Si(111), with one OH on each top Si atom, band of the O-H stretch of OH bonded to Si (9 modes per cell), 1.2 nm² cell by r²SCAN+rVV10 (remark: not checked against measurements; this method's intensities are noisy on Si and Ge, and weak ones by twofold or more; an idealized termination) -> IR intensity per cell from the dynamic dipole normal to the surface 130 km/mol
aqueous HBr + Zr(OH)3(OZr(OH)3) reaction that gives ZrBr(OH)3 + Zr(OH)4, undissociated species, c = 1 mol/L, pure H2O as implicit solvent only by PBE0-D3(BJ)/SMD//B3LYP-D4 (remark: checked against only a few measurements) -> G(products) − G(reactants) at 25 °C -40.4 kJ mol⁻¹
an O vacancy in a stack of amorphous SiO2 between Mo(110) electrodes with 1.8 more O per nm², 9.2 Å from the electrode's outer plane at interface 1, in the amorphous SiO2, at a site bonded to 2 Si, 8.9×10¹³ per cm² by HSE06 (remark: one site in one model) -> stable charge state for EF at the electrode Fermi level 0.00 e, number of electrons transferred from the defect to the electrode (Bader) 0.01, nearest Si-Si distance spanning the vacancy 2.69 Å
O vacancy near the amorphous Al2O3/amorphous InGaZnO4 interface, 6.4 Å into the amorphous InGaZnO4 from interface 1, total charge 0, reaction: the O vacancy + H2 → 2 H on its cations by HSE06 (remark: one path at one site in one model; an end point may not be fully relaxed; more than one step, with one saddle converged; not checked against measurements) -> forward energy barrier 1.59 eV, activation energy of the reverse reaction 1.05 eV
epitaxial Pd strained to the in-plane lattice of Ta(110) by rev-vdW-DF2 (remark: the same calculation in r2SCAN+rVV10 missed its lab check on wetting) -> incremental formation energy per atom of layer 1 vs. unstrained bulk metal (negative values indicate wetting) -1.10 eV, incremental formation energy per atom of layer 2 vs. unstrained bulk metal 0.28 eV, incremental formation energy per atom of layer 3 vs. unstrained bulk metal 0.16 eV, Δγ = (EML/sub − E_sub − N E_bulk)/A -2.29 J m-2, Eb per atom at 1 ML vs. free atoms (positive = bound) 5.13 eV, E_buried − E_overlayer per film atom, for the first monolayer under the top substrate layer 0.92 eV
epitaxial Fe strained to the in-plane lattice of Ir(110), 1 ML film by r²SCAN+rVV10 -> E_vac − EF 4.04 eV, nearest-neighbor distance from the first layer to substrate Ir 2.50 Å, q_Bader per atom (first layer) 0.62 e, layer-resolved Hirshfeld spin moment per atom of the top layer, absolute value 3.43 μ_B, d-band center of the topmost atomic layer (EF = 0) -1.85 eV
Al(CH3)2Cl on Mo(111) by r²SCAN+rVV10//rev-vdW-DF2 (remark: the same calculation in rev-vdW-DF2 missed its lab check on binding energies) -> adsorption Gibbs free energy ΔG_ads(T, p) at T = 200 °C and p = 10 Pa, harmonic approximation -2.36 eV, adsorption Gibbs free energy ΔG_ads(T, p) at T = 300 °C and p = 10 Pa, harmonic approximation -2.06 eV, adsorption Gibbs free energy ΔG_ads(T, p) at T = 400 °C and p = 10 Pa, harmonic approximation -1.77 eV
gaseous SiMe2I2⁻, doublet, anion of: diiododimethylsilane by ωB97X-D3(BJ) -> distance from the silicon centre to a ligand carbon atom 1.895 Å, distance from the silicon centre to a ligand iodine atom 2.700 Å, angle subtended at Si by two C atoms 106 degrees, C–Si–I valence angle 98 degrees, angle subtended at Si by two I atoms 154 degrees